First-principles data

With HSE06 on r2SCAN geometries, we obtain for a Ga atom (bonded to 5 O; 3.47 Å from the defect) at an O vacancy (charge +2; the missing O was bonded to 1 In, 2 Ga and 1 Zn; nearest metals Ga at 2.2 Å, Ga at 2.2 Å, In at 2.3 Å, Zn at 2.7 Å and In at 3.3 Å) in amorphous InGaZnO4 (remark: such values missed their lab check; a learned potential made the glass; the sign means little, as η is near 1) a ⁷¹Ga NMR quadrupolar coupling parameter C_Q of 9.5 MHz.